Computed values

Formula; Symmetry; Method; Result
TaFeRuGe; F-43m; DFT-r2SCAN; "nearest-neighbour bond length d(Fe–Ge) 2.63 Å; nearest-neighbour bond length d(Ta–Fe) 2.63 Å; nearest-neighbour bond length d(Ta–Ru) 2.63 Å"
RbKNa2Li12Si4O16; No. 87; DFT-r2SCAN; "nearest-neighbour bond length d(Si–O) 1.63 Å; nearest-neighbour bond length d(Li–O) 1.89 Å; nearest-neighbour bond length d(Na–O) 2.47 Å; nearest-neighbour bond length d(K–O) 2.79 Å; nearest-neighbour bond length d(Rb–O) 3.01 Å"
Ra2CaCu2HgO6; P4/mmm; DFT-r2SCAN; "nearest-neighbour bond length d(Cu–O) 1.95 Å; nearest-neighbour bond length d(Hg–O) 1.97 Å; nearest-neighbour bond length d(Ca–O) 2.49 Å; nearest-neighbour bond length d(Ra–O) 2.80 Å"
InSbSe; Cm; r²SCAN+rVV10; "nearest-neighbour bond length d(In–Se) 2.60 Å; nearest-neighbour bond length d(In–Sb) 2.83 Å; distance between nearest antimony atoms 2.84 Å"
TaNb2; No. 139; DFT-r2SCAN; "distance between nearest niobium atoms 2.84 Å; nearest-neighbour bond length d(Ta–Nb) 2.87 Å"
LiUHfS4; No. 74; DFT-r2SCAN; "nearest-neighbour bond length d(Li–S) 2.45 Å; nearest-neighbour bond length d(Hf–S) 2.55 Å; nearest-neighbour bond length d(U–S) 2.75 Å"
Y3IrAl3GeSi; No. 174; DFT-r2SCAN; "nearest-neighbour bond length d(Ir–Al) 2.64 Å; nearest-neighbour bond length d(Al–Si) 2.73 Å; nearest-neighbour bond length d(Al–Ge) 2.76 Å; nearest-neighbour bond length d(Y–Ir) 2.88 Å"
TaFePt2; P4/mmm; DFT-r2SCAN; "distance between nearest platinum atoms 2.74 Å; nearest-neighbour bond length d(Ta–Fe) 2.74 Å"
CdMn2SnO6; R3; r²SCAN+U; "nearest-neighbour bond length d(Mn–O) 1.92 Å; nearest-neighbour bond length d(Sn–O) 2.05 Å; nearest-neighbour bond length d(Cd–O) 2.21 Å"
Sr2YGeS5; No. 36; DFT-r2SCAN; "nearest-neighbour bond length d(Ge–S) 2.24 Å; nearest-neighbour bond length d(Y–S) 2.62 Å; nearest-neighbour bond length d(Sr–S) 3.02 Å"
MgPd2Zn2Ga2; No. 166; DFT-r2SCAN; "nearest-neighbour bond length d(Pd–Ga) 2.50 Å; nearest-neighbour bond length d(Pd–Zn) 2.55 Å; nearest-neighbour bond length d(Mg–Zn) 2.75 Å"
Ta2NbIr; No. 131; DFT-r2SCAN; "distance between nearest niobium atoms 2.55 Å; distance between nearest tantalum atoms 2.57 Å; nearest-neighbour bond length d(Ta–Ir) 2.86 Å"
Sr2Ni15Cu2; R-3m; DFT-r2SCAN; "distance between nearest copper atoms 2.36 Å; distance between nearest nickel atoms 2.36 Å; nearest-neighbour bond length d(Sr–Cu) 2.97 Å"
La2RuCuZn; No. 11; DFT-r2SCAN; "nearest-neighbour bond length d(Cu–Zn) 2.44 Å; nearest-neighbour bond length d(Ru–Cu) 2.56 Å; nearest-neighbour bond length d(La–Ru) 2.76 Å"
CsAgMnCl4; No. 11; r²SCAN+U+rVV10; "nearest-neighbour bond length d(Mn–Cl) 2.33 Å; nearest-neighbour bond length d(Ag–Cl) 2.56 Å; nearest-neighbour bond length d(Cs–Cl) 3.33 Å"
Ir6Al2B; No. 225; DFT-r2SCAN; "nearest-neighbour bond length d(Ir–B) 2.03 Å; nearest-neighbour bond length d(Ir–Al) 2.78 Å"